Relaxed structures from a DFT study of a Si dangling bond (backed by three C) near the interface of Al2O3 on 4H-SiC(0001)

They can include metastable forms and reference structures, such as a clean host or a free molecule. Learned potentials proposed many of the starting structures, and made any amorphous part.

A reaction's end (Al50C75H4O81Si75), relaxed in r2SCAN:
285
Lattice="11.0974 0 0 -0.4268 11.0892 0 0.2194 0.2714 24.2736" pbc="T T T"
C 8.17 0.782 0.121
C 10.318 3.062 0.216
C 7.307 3.732 0.21
C 4.273 4.423 0.172
C 6.476 6.641 0.221
C 0.431 8.191 0.206
C 5.576 9.614 0.175
C 0.05 0.074 0.292
C 5.166 1.502 0.311
C 3.42 7.496 0.272
C 8.671 8.899 0.255
C 2.579 10.46 0.287
C 2.205 2.32 0.375
C 1.283 5.219 0.37
C 9.452 5.964 0.423
Si 6.476 0.251 0.804
Si 8.598 2.506 0.792
Si 5.6 3.255 0.841
Si 4.731 6.174 0.765
Si 6.883 8.386 0.788
Si 0.451 1.824 0.884
Si 7.723 5.435 0.902
Si 1.696 6.998 0.867
Si 3.915 9.191 0.9
Si 0.865 9.882 0.887
Si 8.992 10.667 0.856
Si 3.483 1.057 0.983
Si 2.629 4.04 1.001
Si 10.697 4.724 1.049
Si 9.906 7.683 0.988
C 6.463 0.283 2.722
C 8.595 2.507 2.723
C 5.596 3.255 2.746
C 4.729 6.212 2.703
C 6.9 8.425 2.709
C 3.466 1.045 2.825
C 0.485 1.79 2.776
C 2.611 4.012 2.845
C 7.727 5.458 2.786
C 1.744 6.953 2.773
C 9.876 7.692 2.84
C 3.883 9.19 2.773
C 0.908 9.911 2.776
C 9.017 10.653 2.753
C 10.712 4.726 2.879
Si 1.75 0.545 3.422
Si 9.864 1.289 3.396
Si 6.887 2.015 3.365
Si 3.907 2.776 3.436
Si 8.991 4.221 3.433
Si 6.012 4.983 3.387
Si 3.04 5.746 3.417
Si 8.155 7.191 3.407
Si 5.18 7.934 3.358
Si 2.18 8.678 3.414
Si 10.294 9.427 3.422
Si 7.311 10.149 3.378
Si 4.338 10.897 3.413
Si 0.904 3.497 3.463
Si 0.054 6.463 3.463
C 1.756 0.544 5.309
C 9.869 1.288 5.294
C 6.881 2.018 5.273
C 3.898 2.766 5.317
C 0.908 3.496 5.336
C 9.005 4.233 5.317
C 6.018 4.986 5.285
C 3.04 5.731 5.31
C 0.055 6.459 5.337
C 8.157 7.2 5.298
C 5.174 7.937 5.268
C 2.185 8.676 5.306
C 10.297 9.427 5.308
C 7.308 10.15 5.277
C 4.322 10.896 5.299
Si 6.457 0.293 5.913
Si 3.465 1.038 5.933
Si 0.477 1.772 5.949
Si 8.582 2.509 5.931
Si 5.611 3.258 5.918
Si 2.616 3.999 5.945
Si 7.728 5.475 5.923
Si 4.748 6.219 5.924
Si 9.867 7.699 5.934
Si 6.876 8.43 5.919
Si 3.896 9.169 5.925
Si 0.907 9.909 5.942
Si 9.012 10.654 5.926
Si 10.718 4.728 5.954
Si 1.761 6.954 5.951
C 6.447 0.289 7.798
C 3.463 1.04 7.814
C 0.483 1.769 7.827
C 8.582 2.51 7.816
C 5.615 3.263 7.803
C 2.615 3.995 7.827
C 10.722 4.726 7.834
C 7.741 5.482 7.803
C 4.751 6.218 7.814
C 1.76 6.948 7.837
C 9.87 7.701 7.811
C 6.873 8.428 7.807
C 3.891 9.17 7.821
C 0.912 9.904 7.826
C 9.011 10.653 7.808
Si 8.144 0.782 8.436
Si 5.178 1.534 8.424
Si 7.323 3.769 8.444
Si 4.327 4.489 8.437
Si 9.447 5.979 8.45
Si 8.58 8.926 8.441
Si 2.182 2.267 8.478
Si 10.298 2.987 8.472
Si 1.332 5.217 8.464
Si 6.463 6.7 8.454
Si 3.467 7.445 8.457
Si 0.476 8.181 8.466
Si 5.598 9.656 8.459
Si 2.612 10.412 8.46
Si 10.728 11.139 8.469
C 8.121 0.773 10.327
C 5.186 1.548 10.297
C 10.282 2.98 10.346
C 4.334 4.485 10.332
C 9.463 5.998 10.324
C 6.47 6.69 10.345
C 8.567 8.924 10.317
C 10.725 11.114 10.341
C 2.195 2.276 10.376
C 7.333 3.792 10.353
C 1.333 5.201 10.369
C 3.458 7.439 10.358
C 0.486 8.168 10.372
C 5.585 9.646 10.369
C 2.614 10.428 10.37
Si 8.568 2.497 10.88
Si 5.639 3.267 10.891
Si 2.627 3.99 10.938
Si 4.765 6.211 10.945
Si 9.001 10.645 10.89
Si 6.411 0.289 10.976
Si 3.489 1.083 10.959
Si 10.695 4.711 10.953
Si 7.795 5.525 11.02
Si 1.75 6.913 10.963
Si 9.854 7.72 10.97
Si 6.871 8.41 10.995
Si 3.875 9.163 10.956
Si 0.901 9.904 10.969
Si 0.478 1.745 11.184
H 4.731 6.183 12.439
O 8.4 2.425 12.54
O 10.6 4.707 12.545
O 9.002 10.691 12.534
O 6.171 0.33 12.608
O 3.661 1.19 12.647
O 5.66 3.229 12.572
O 2.805 4.043 12.631
O 1.836 6.874 12.636
O 9.718 7.897 12.635
O 6.884 8.245 12.596
O 3.739 9.244 12.622
O 0.912 9.726 12.632
O 8.026 5.654 12.674
H 1.566 1.611 13.496
Al 4.117 3.011 13.513
Al 4.236 10.845 13.463
Al 9.293 4.217 13.625
Al 8.071 7.395 13.571
Al 2.065 8.505 13.632
Al 9.538 1.101 13.657
Al 6.923 2.38 13.749
Al 10.008 9.458 13.674
Al 2.541 5.454 13.907
O 10.192 2.697 14.159
O 10.323 11.105 14.446
O 1.758 1.602 14.499
O 7.948 1.045 14.582
O 5.143 2.021 14.64
O 7.704 3.804 14.59
O 8.614 8.881 14.629
O 2.714 10.157 14.602
O 3.941 4.444 14.724
O 2.87 7.116 14.723
O 0.454 8.888 14.798
Al 0.931 10.797 14.8
Al 0.565 2.871 15.011
O 1.251 4.558 14.956
O 9.74 5.293 15.05
O 5.135 10.534 15.153
O 7.557 6.804 15.25
Al 7.906 5.137 15.751
Al 6.716 11.19 15.768
Al 0.12 5.523 15.972
Al 3.811 9.647 16.064
Al 4.798 1.377 16.235
Al 8.101 8.368 16.238
Al 4.443 4.412 16.412
Al 2.834 7.191 16.479
O 10.999 2.42 16.623
O 0.962 6.922 16.592
Al 0.348 8.63 16.638
O 0.584 10.738 16.61
O 6.23 4.394 16.776
O 4.522 8.03 16.82
O 6.435 1.398 16.899
O 2.299 8.912 16.85
O 7.347 10.012 16.903
O 3.462 11.161 17.016
O 4.034 2.775 17.091
O 9.674 8.456 17.152
O 8.882 5.07 17.323
O 3.246 5.556 17.256
Al 0.225 0.978 17.581
O 0.343 4.739 17.636
Al 6.865 2.961 17.707
O 7.269 7.441 17.726
Al 10.047 3.593 17.756
Al 1.919 10.48 17.839
O 8.547 2.64 18.098
Al 5.606 7.786 18.214
O 1.847 1.128 18.378
Al 1.886 5.179 18.416
Al 8.637 6.487 18.366
O 9.647 11.223 18.532
Al 3.296 2.126 18.562
O 0.561 9.074 18.6
Al 7.105 10.319 18.686
O 5.526 9.491 18.89
Al 9.88 9.092 18.988
O 10.667 2.591 19.199
O 2.395 3.57 19.193
O 2.674 10.02 19.341
Al 9.15 1.46 19.402
O 6.158 3.465 19.359
O 9.816 7.248 19.426
O 7.369 0.821 19.549
O 4.607 1.194 19.464
O 5.342 6.466 19.521
O 8.165 9.299 19.611
O 1.69 6.449 19.675
Al 4.291 10.473 19.678
O 8.125 5.514 19.766
Al 1.771 8.436 19.825
Al 6.463 5.125 19.949
Al 1.033 2.832 20.103
Al 5.919 2.05 20.457
O 3.377 8.15 20.593
Al 9.429 6.288 20.927
O 10.193 9.715 20.923
O 1.524 1.363 21.038
Al 4.411 6.906 21.073
O 9.622 1.175 21.196
O 0.677 4.177 21.171
Al 1.502 5.813 21.425
Al 8.513 9.187 21.409
O 4.507 10.338 21.438
Al 11.157 0.263 21.487
O 1.355 9.098 21.514
O 4.423 2.556 21.599
O 3.416 5.473 21.596
O 11.023 6.846 21.731
O 8.278 7.397 21.713
O 7.207 2.341 21.788
O 6.442 5.148 21.784
O 5.727 7.889 21.852
O 9.252 4.688 22.009
Al 3.015 9.336 22.045
O 7.27 10.368 21.963
Al 2.986 1.439 22.129
Al 8.265 0.948 22.384
Al 7.657 3.959 22.521
Al -0.001 8.515 22.54
Al 5.753 9.608 22.486
Al 3.935 4.066 22.616
Al 6.878 6.789 22.571
Al 10.846 4.19 22.729
O 2.748 10.957 23.034
O 0.384 0.35 23.139
O 3.507 8.027 23.112
O 9.372 9.148 23.109
O 2.6 2.818 23.171
O 1.226 5.249 23.212
H 5.36 1.764 23.491
H 9.723 6.282 23.609

A reaction's end (Al50C75H4O81Si75), relaxed in r2SCAN:
285
Lattice="11.0974 0 0 -0.4268 11.0892 0 0.2194 0.2714 24.2736" pbc="T T T"
C 8.167 0.789 0.122
C 10.316 3.072 0.222
C 7.303 3.739 0.212
C 4.271 4.431 0.175
C 6.474 6.648 0.223
C 0.427 8.2 0.207
C 5.574 9.621 0.179
C 0.047 0.083 0.294
C 5.163 1.509 0.314
C 3.419 7.506 0.279
C 8.666 8.906 0.261
C 2.577 10.469 0.285
C 2.202 2.329 0.377
C 1.281 5.229 0.377
C 9.449 5.972 0.426
Si 6.474 0.258 0.804
Si 8.595 2.513 0.791
Si 5.597 3.263 0.841
Si 4.729 6.182 0.766
Si 6.88 8.393 0.791
Si 0.447 1.833 0.884
Si 7.72 5.442 0.902
Si 1.693 7.009 0.867
Si 3.912 9.2 0.902
Si 0.862 9.889 0.884
Si 8.989 10.675 0.856
Si 3.481 1.065 0.983
Si 2.627 4.048 1.002
Si 9.904 7.692 0.988
Si 10.694 4.733 1.053
C 6.46 0.291 2.725
C 8.591 2.516 2.726
C 5.593 3.263 2.749
C 4.726 6.22 2.707
C 6.897 8.433 2.713
C 3.463 1.053 2.827
C 0.482 1.798 2.779
C 2.609 4.019 2.848
C 7.723 5.465 2.789
C 1.741 6.962 2.776
C 9.872 7.7 2.843
C 3.881 9.198 2.777
C 0.905 9.919 2.777
C 9.013 10.662 2.756
C 10.708 4.735 2.883
Si 1.747 0.553 3.419
Si 9.859 1.298 3.395
Si 6.883 2.023 3.366
Si 3.904 2.784 3.436
Si 8.987 4.229 3.434
Si 6.009 4.991 3.389
Si 3.038 5.754 3.417
Si 8.151 7.198 3.408
Si 5.176 7.942 3.36
Si 2.178 8.686 3.413
Si 10.29 9.435 3.419
Si 7.307 10.157 3.378
Si 4.335 10.905 3.414
Si 0.901 3.506 3.462
Si 0.051 6.473 3.463
C 1.752 0.552 5.309
C 9.863 1.298 5.297
C 6.875 2.027 5.277
C 3.895 2.775 5.319
C 0.905 3.507 5.338
C 8.999 4.242 5.321
C 6.013 4.993 5.289
C 3.038 5.739 5.311
C 0.051 6.469 5.339
C 8.151 7.207 5.302
C 5.17 7.945 5.272
C 2.182 8.684 5.307
C 10.292 9.435 5.308
C 7.303 10.159 5.281
C 4.32 10.903 5.301
Si 6.453 0.302 5.917
Si 3.463 1.045 5.929
Si 0.473 1.78 5.941
Si 8.573 2.519 5.931
Si 5.606 3.267 5.923
Si 2.615 4.009 5.942
Si 10.713 4.739 5.949
Si 7.721 5.484 5.928
Si 4.745 6.228 5.928
Si 1.758 6.962 5.949
Si 9.86 7.707 5.933
Si 6.872 8.438 5.922
Si 3.893 9.176 5.925
Si 0.903 9.915 5.935
Si 9.006 10.661 5.923
C 6.444 0.299 7.803
C 3.462 1.047 7.813
C 0.478 1.779 7.824
C 8.57 2.521 7.82
C 5.609 3.272 7.811
C 2.614 4.005 7.827
C 10.715 4.738 7.831
C 7.732 5.49 7.811
C 4.746 6.227 7.819
C 1.758 6.953 7.833
C 9.861 7.71 7.81
C 6.869 8.439 7.812
C 3.888 9.178 7.822
C 0.907 9.907 7.82
C 9.004 10.662 7.808
Si 8.138 0.792 8.445
Si 5.175 1.543 8.431
Si 10.281 3.005 8.444
Si 4.326 4.5 8.447
Si 8.574 8.935 8.446
Si 10.721 11.135 8.442
Si 2.19 2.279 8.453
Si 7.31 3.781 8.461
Si 1.328 5.227 8.465
Si 9.437 5.99 8.451
Si 6.457 6.713 8.463
Si 3.463 7.453 8.462
Si 0.471 8.181 8.457
Si 5.594 9.666 8.465
Si 2.609 10.416 8.457
C 8.117 0.787 10.341
C 5.174 1.556 10.303
C 10.269 2.991 10.327
C 4.325 4.493 10.343
C 9.454 6.006 10.323
C 8.57 8.943 10.325
C 10.725 11.121 10.326
C 2.196 2.284 10.364
C 7.319 3.802 10.378
C 1.327 5.21 10.37
C 6.463 6.708 10.351
C 3.453 7.448 10.361
C 0.48 8.168 10.352
C 5.583 9.66 10.373
C 2.607 10.428 10.363
Si 0.473 1.766 10.913
Si 8.551 2.508 10.906
Si 5.618 3.272 10.931
Si 8.994 10.661 10.917
Si 6.403 0.3 10.987
Si 3.486 1.07 10.965
Si 2.622 4.008 10.955
Si 10.689 4.733 10.951
Si 7.784 5.545 11.044
Si 4.76 6.224 10.957
Si 1.749 6.924 10.974
Si 9.854 7.727 10.969
Si 6.871 8.428 11.007
Si 3.875 9.17 10.967
Si 0.904 9.887 10.959
H 0.501 1.719 12.388
H 4.726 6.195 12.449
O 10.585 4.679 12.535
O 6.179 0.356 12.619
O 3.629 1.16 12.644
O 8.43 2.451 12.568
O 5.604 3.202 12.604
O 2.77 4.023 12.637
O 1.829 6.877 12.639
O 9.745 7.905 12.624
O 6.908 8.293 12.607
O 3.753 9.262 12.621
O 0.884 9.691 12.605
O 9.07 10.744 12.552
O 8.006 5.706 12.677
Al 4.247 10.836 13.484
Al 4.006 2.912 13.57
Al 8.114 7.439 13.566
Al 9.35 4.13 13.663
Al 2.003 8.497 13.683
Al 10.167 9.449 13.697
Al 9.565 1.064 13.756
Al 6.902 2.372 13.758
Al 2.549 5.44 13.932
O 10.322 2.642 14.139
O 10.489 11.141 14.409
O 7.962 1.04 14.612
O 5.136 1.959 14.642
O 7.734 3.782 14.598
O 8.696 8.925 14.623
O 2.712 10.161 14.605
O 3.932 4.41 14.734
O 2.875 7.102 14.734
O 0.466 8.765 14.78
O 2.039 1.714 14.877
Al 1.101 11.087 14.874
O 1.261 4.576 14.964
Al 0.703 2.829 15.056
O 9.757 5.254 15.053
O 5.154 10.467 15.138
O 7.614 6.836 15.244
Al 7.934 5.151 15.733
Al 6.685 11.19 15.783
Al 0.131 5.515 15.981
Al 3.824 9.629 16.069
Al 8.143 8.397 16.226
Al 4.739 1.397 16.254
Al 4.439 4.416 16.42
Al 2.839 7.18 16.492
O 10.955 2.407 16.634
O 0.974 6.906 16.639
Al 0.37 8.633 16.606
O 0.587 10.698 16.616
O 6.23 4.401 16.761
O 4.531 8.016 16.826
O 6.398 1.394 16.898
O 2.311 8.901 16.854
O 7.364 10.025 16.904
O 3.471 11.137 17.027
O 4.052 2.796 17.14
O 9.7 8.473 17.155
O 8.881 5.076 17.32
O 3.251 5.551 17.27
Al 0.231 0.962 17.563
O 0.339 4.72 17.638
Al 6.847 2.962 17.693
O 7.288 7.456 17.721
Al 10.032 3.584 17.752
Al 1.919 10.462 17.857
O 8.526 2.635 18.087
Al 5.624 7.788 18.208
O 1.843 1.121 18.377
Al 1.872 5.188 18.413
Al 8.64 6.487 18.364
O 9.655 11.235 18.543
Al 3.278 2.135 18.583
O 0.577 9.082 18.619
Al 7.117 10.321 18.688
O 5.538 9.491 18.891
Al 9.896 9.086 18.981
O 10.629 2.627 19.233
O 2.376 3.576 19.205
Al 9.146 1.472 19.401
O 6.158 3.468 19.358
O 9.821 7.248 19.424
O 2.688 10.018 19.356
O 4.599 1.199 19.476
O 5.355 6.467 19.517
O 7.365 0.821 19.556
O 8.182 9.307 19.614
O 1.688 6.452 19.683
Al 4.303 10.48 19.674
O 8.131 5.516 19.768
Al 1.778 8.432 19.832
Al 6.47 5.123 19.945
Al 1.01 2.847 20.11
Al 5.92 2.053 20.453
O 3.382 8.143 20.601
Al 9.431 6.292 20.925
O 10.203 9.709 20.947
O 1.516 1.375 21.039
Al 4.422 6.901 21.062
O 9.616 1.17 21.201
O 0.675 4.189 21.186
Al 1.503 5.822 21.429
Al 8.515 9.191 21.41
O 4.513 10.338 21.439
Al 11.154 0.27 21.488
O 1.364 9.095 21.521
O 4.422 2.563 21.604
O 3.419 5.478 21.601
O 11.02 6.851 21.737
O 8.28 7.401 21.715
O 7.204 2.345 21.792
O 6.442 5.151 21.784
O 5.727 7.887 21.855
O 9.248 4.694 22.017
Al 3.023 9.34 22.041
O 7.268 10.367 21.969
Al 2.982 1.447 22.125
Al 8.26 0.949 22.382
Al 7.655 3.962 22.52
Al -0.007 8.528 22.531
Al 5.752 9.606 22.487
Al 3.936 4.071 22.616
Al 6.881 6.791 22.57
Al 10.842 4.204 22.735
O 2.751 10.966 23.034
O 0.385 0.358 23.142
O 3.514 8.045 23.123
O 9.364 9.153 23.119
O 2.599 2.823 23.175
O 1.226 5.26 23.22
H 5.358 1.772 23.494
H 9.722 6.292 23.613

A reaction's end (Al50C75H4O81Si75), relaxed in HSE06:
285
Lattice="11.0974 0 0 -0.4268 11.0892 0 0.2194 0.2714 24.2736" pbc="T T T"
C 8.167 0.787 0.127
C 10.316 3.073 0.227
C 7.304 3.737 0.218
C 4.272 4.429 0.184
C 6.476 6.646 0.23
C 0.426 8.199 0.211
C 5.576 9.617 0.188
C 0.047 0.081 0.291
C 5.165 1.509 0.323
C 3.42 7.508 0.282
C 8.669 8.903 0.256
C 2.578 10.47 0.276
C 2.206 2.328 0.374
C 1.281 5.226 0.37
C 9.451 5.969 0.432
Si 6.475 0.256 0.811
Si 8.597 2.511 0.797
Si 4.729 6.182 0.774
Si 6.884 8.392 0.798
Si 0.45 1.831 0.886
Si 5.598 3.261 0.851
Si 7.722 5.439 0.909
Si 1.693 7.006 0.871
Si 3.911 9.201 0.909
Si 0.864 9.89 0.888
Si 8.991 10.671 0.86
Si 3.48 1.063 0.989
Si 2.626 4.046 1.006
Si 9.904 7.691 0.993
Si 10.697 4.731 1.058
C 6.461 0.289 2.729
C 8.592 2.514 2.728
C 4.728 6.218 2.71
C 6.898 8.431 2.717
C 3.465 1.051 2.832
C 0.483 1.796 2.78
C 5.595 3.262 2.755
C 7.724 5.463 2.793
C 1.742 6.96 2.777
C 9.874 7.699 2.846
C 3.882 9.198 2.782
C 0.907 9.917 2.779
C 9.015 10.66 2.758
C 2.609 4.018 2.851
C 10.71 4.734 2.888
Si 1.748 0.55 3.421
Si 9.862 1.295 3.396
Si 6.885 2.021 3.368
Si 3.905 2.782 3.438
Si 8.989 4.227 3.435
Si 6.01 4.989 3.391
Si 3.039 5.753 3.418
Si 8.152 7.197 3.41
Si 5.178 7.941 3.361
Si 2.179 8.684 3.414
Si 10.292 9.434 3.42
Si 7.309 10.154 3.379
Si 4.337 10.904 3.417
Si 0.903 3.503 3.463
Si 0.053 6.471 3.464
C 1.754 0.55 5.308
C 9.865 1.296 5.295
C 6.877 2.025 5.276
C 3.897 2.773 5.319
C 0.907 3.504 5.337
C 9.002 4.239 5.32
C 6.015 4.992 5.288
C 3.039 5.738 5.31
C 0.053 6.467 5.338
C 8.153 7.205 5.3
C 5.172 7.943 5.27
C 2.184 8.682 5.306
C 10.294 9.434 5.306
C 7.305 10.157 5.279
C 4.322 10.902 5.302
Si 6.456 0.3 5.914
Si 3.465 1.044 5.926
Si 0.475 1.778 5.938
Si 8.575 2.517 5.928
Si 5.609 3.266 5.92
Si 2.616 4.008 5.939
Si 10.715 4.737 5.946
Si 7.724 5.481 5.924
Si 4.747 6.226 5.925
Si 1.76 6.96 5.947
Si 9.862 7.706 5.928
Si 6.874 8.437 5.918
Si 3.895 9.174 5.922
Si 0.905 9.913 5.932
Si 9.008 10.66 5.919
C 6.446 0.297 7.799
C 3.465 1.045 7.808
C 0.481 1.776 7.82
C 8.572 2.519 7.815
C 5.613 3.27 7.807
C 2.616 4.004 7.824
C 10.717 4.736 7.827
C 7.735 5.488 7.805
C 4.748 6.226 7.813
C 1.759 6.951 7.829
C 9.864 7.708 7.805
C 6.87 8.438 7.805
C 3.889 9.176 7.817
C 0.909 9.905 7.815
C 9.006 10.661 7.803
Si 8.14 0.79 8.439
Si 5.177 1.541 8.423
Si 2.193 2.277 8.447
Si 10.283 3.002 8.436
Si 4.329 4.497 8.439
Si 9.439 5.988 8.444
Si 8.576 8.933 8.437
Si 10.723 11.133 8.434
Si 7.314 3.779 8.455
Si 1.33 5.225 8.461
Si 6.46 6.712 8.453
Si 3.465 7.452 8.454
Si 0.474 8.179 8.451
Si 5.596 9.664 8.458
Si 2.611 10.415 8.452
C 8.117 0.784 10.334
C 5.178 1.555 10.294
C 10.271 2.988 10.314
C 4.33 4.491 10.332
C 9.457 6.005 10.314
C 6.465 6.707 10.336
C 0.483 8.165 10.343
C 8.572 8.941 10.313
C 10.728 11.118 10.315
C 2.199 2.283 10.356
C 7.325 3.802 10.37
C 1.328 5.207 10.366
C 3.455 7.446 10.35
C 5.585 9.657 10.362
C 2.61 10.428 10.356
Si 0.474 1.764 10.897
Si 8.555 2.505 10.896
Si 5.625 3.269 10.916
Si 2.628 4.006 10.945
Si 10.686 4.727 10.939
Si 4.764 6.223 10.94
Si 8.998 10.658 10.903
Si 6.402 0.296 10.977
Si 3.49 1.07 10.958
Si 7.786 5.549 11.032
Si 1.752 6.923 10.965
Si 9.856 7.727 10.957
Si 6.874 8.424 10.994
Si 3.876 9.169 10.954
Si 0.907 9.884 10.95
H 0.498 1.717 12.372
H 4.735 6.196 12.431
O 10.569 4.66 12.521
O 9.075 10.738 12.536
O 6.174 0.347 12.606
O 3.637 1.165 12.635
O 8.438 2.443 12.559
O 5.62 3.197 12.589
O 2.788 4.023 12.626
O 1.836 6.878 12.628
O 9.746 7.904 12.61
O 6.91 8.291 12.591
O 3.752 9.262 12.606
O 0.887 9.685 12.594
O 7.995 5.721 12.659
Al 4.036 2.917 13.548
Al 8.111 7.43 13.549
Al 4.243 10.833 13.471
Al 9.562 1.042 13.747
Al 6.91 2.365 13.75
Al 9.366 4.091 13.663
Al 2.012 8.491 13.668
Al 10.16 9.438 13.683
Al 2.554 5.419 13.931
O 10.33 2.61 14.136
O 10.469 11.115 14.412
O 7.957 1.029 14.6
O 5.146 1.964 14.635
O 7.745 3.774 14.583
O 8.698 8.906 14.613
O 2.718 10.137 14.596
O 3.936 4.396 14.727
O 2.873 7.082 14.723
O 0.478 8.787 14.773
O 2.015 1.654 14.893
Al 1.081 11.03 14.876
O 1.269 4.54 14.957
Al 0.706 2.788 15.062
O 9.774 5.211 15.054
O 5.14 10.484 15.141
O 7.639 6.82 15.236
Al 7.966 5.138 15.719
Al 6.682 11.188 15.779
Al 0.146 5.48 15.978
Al 3.814 9.62 16.065
Al 4.74 1.373 16.238
Al 8.152 8.384 16.217
Al 4.44 4.388 16.415
Al 2.835 7.163 16.48
O 10.955 2.391 16.642
O 0.969 6.891 16.612
Al 0.372 8.62 16.6
O 0.576 10.669 16.627
O 6.225 4.374 16.759
O 4.523 8.011 16.824
O 2.304 8.882 16.846
O 6.398 1.384 16.893
O 7.363 10.016 16.894
O 3.464 11.123 17.027
O 4.046 2.769 17.132
O 9.704 8.461 17.153
O 8.886 5.068 17.318
O 3.249 5.534 17.262
Al 0.231 0.943 17.567
O 0.348 4.704 17.636
Al 6.847 2.948 17.696
O 7.288 7.45 17.711
Al 10.037 3.57 17.755
Al 1.916 10.438 17.859
O 8.528 2.63 18.092
Al 5.626 7.784 18.201
O 1.84 1.092 18.385
Al 1.881 5.163 18.415
Al 8.636 6.478 18.36
O 9.652 11.228 18.544
Al 3.275 2.105 18.574
O 0.579 9.062 18.629
Al 7.126 10.313 18.681
O 5.547 9.482 18.89
Al 9.897 9.066 18.978
O 10.629 2.62 19.241
O 2.374 3.548 19.202
O 2.7 9.985 19.347
Al 9.147 1.461 19.401
O 6.16 3.461 19.363
O 9.814 7.238 19.421
O 7.37 0.811 19.55
O 4.597 1.185 19.484
O 5.358 6.461 19.515
O 8.192 9.305 19.615
O 1.695 6.427 19.684
Al 4.308 10.464 19.677
O 8.129 5.513 19.767
Al 1.779 8.418 19.843
Al 6.472 5.117 19.948
Al 1.009 2.835 20.12
Al 5.914 2.051 20.457
O 3.371 8.12 20.622
Al 9.426 6.291 20.926
O 10.205 9.696 20.968
O 1.513 1.367 21.056
Al 4.426 6.886 21.062
O 9.612 1.155 21.205
O 0.68 4.176 21.2
Al 1.505 5.809 21.429
Al 8.513 9.187 21.414
O 4.506 10.318 21.442
Al 11.149 0.261 21.501
O 1.366 9.09 21.527
O 4.418 2.552 21.614
O 3.423 5.467 21.61
O 11.021 6.842 21.734
O 8.277 7.399 21.714
O 7.202 2.339 21.793
O 6.445 5.145 21.785
O 5.724 7.871 21.86
O 9.245 4.695 22.019
Al 3.024 9.325 22.05
O 7.261 10.356 21.973
Al 2.983 1.441 22.137
Al 8.253 0.94 22.384
Al 7.656 3.956 22.524
Al -0.013 8.527 22.531
Al 5.746 9.59 22.496
Al 3.939 4.062 22.627
Al 6.884 6.782 22.575
Al 10.838 4.217 22.743
O 2.757 10.961 23.05
O 3.531 8.056 23.146
O 9.353 9.139 23.133
O 0.378 0.337 23.152
O 2.609 2.813 23.194
O 1.225 5.263 23.23
H 5.358 1.776 23.503
H 9.721 6.288 23.617
